{"compound": "Zn2SiO4 with an amorphous structure", "system": "reaction Si-O + NH3 → Si-NH2 + H-O of one molecule with one Si-O bond, initial state, molecule next to a typical 1.63 Å bond, attacked Si [4 O], leaving O [1 Si, 2 Zn, 124° and 129° to the bond]", "method": "r²SCAN+rVV10", "remark": "a learned potential made the glass; other bonds change too", "distance from the attacked Si to the leaving O [Å]": 1.66, "distance from the attacked Si to the molecule's N [Å]": 2.94, "distance from the molecule's N to the transferred H [Å]": 1.02, "distance from the leaving O to the transferred H [Å]": 1.82}
{"compound": "aluminum arsenide (AlAs)", "space_group": "F-43m, No. 216", "system": "sheared along [11-2] on the (111) plane with hydrostatic pressure held at 8 GPa, remaining stresses relaxed, stress and strain referenced to the hydrostatically compressed crystal", "method": "r²SCAN", "lowest phonon frequency (over a small supercell's wavevectors without the translations, negative if imaginary, at 28% shear strain) [THz]": 1.87}